Simulation summary

Task: estimate the MACE-MPA-0 (machine-learned potential) result for BaSrCd2O2S2 [P3m1].
Answer: ΔEf -1.73 eV atom⁻¹

Task: estimate the PET-OMat-S (machine-learned potential) result for HfTa2N [P4/nmm] (pressure: 2 GPa) (remark: without LO-TO splitting).
Answer: top zone-centre optical mode 552 cm⁻¹

Q: What does rev-vdW-DF2 give for TiFe2Co2Au [Imm2] (+1% biaxial strain in the (001) plane) (remark: doubtful)?
A: The net spin moment is 1.07 Bohr magnetons per atom.

Task: estimate the DFT-HSE06 result for L10 FePt [P4/mmm] (+3% uniaxial strain along [100]).
Answer: lowest zone-centre optic mode frequency (negative when imaginary) 146.8 cm⁻¹

Task: estimate the DFT-HSE06 result for La3SnO [Pm-3m] (+1.6% biaxial strain in (001), no Poisson relaxation).
Answer: lowest zone-centre optic mode frequency (negative when imaginary) 84.95 cm⁻¹

Q: What does r²SCAN+SOC give for TiNb2V2N5 [P3m1]?
A: The average DOS within approximately ±0.2 eV of the Fermi level is 0.301 states/eV per atom.

Q: What does DFT-r2SCAN give for Y2ZnSi [Amm2] (on the lattice of Y2ZnAl)?
A: The average DOS within approximately ±0.2 eV of the Fermi level is 1.021 states/eV per atom, the average electron speed at the Fermi level is 2.669 10⁵ m/s, the direction-averaged ωp is 3.259 eV and the directionally averaged resistivity–mean free path product is 14.54 10⁻¹⁶ Ω m².

Task: estimate the DFT-r2SCAN result for Ba3MgO4 [Pm-3m].
Answer: electron effective mass 0.30 m_e